crystal; symmetry; theory; formation energy [eV per atom]; measured
MgSi; P-1; r2SCAN; 0.00; -
C12H8CaN2O6; P2_1/c; r2SCAN+rVV10; -0.49; -
Sr2GaOsO6; Fm-3m; r2SCAN; -2.29; -
TlSr2AcS4; P2/m; r2SCAN+rVV10; -2.06; -
VMnRuSi; F-43m; r2SCAN; -0.54; -
Ba2Au3In; Fmmm; r2SCAN; -0.72; -
La4BiTe7; P-4m2; r2SCAN+rVV10; -1.60; -
niobium subnitride (Nb2N); Pnnm; r2SCAN; -1.02; Nb2N (phase not stated): formation enthalpy = -255.8 kJ/mol, or -0.8837 eV/atom
Pa9O2N14; P-3; r2SCAN; -2.15; -
NaOsTeO6; P312; r2SCAN; -1.27; -
Y4V2Zn3C3; C2/c; r2SCAN; -0.42; -
Sr4Ca3MnO8; R-3m; r2SCAN+U; -2.95; -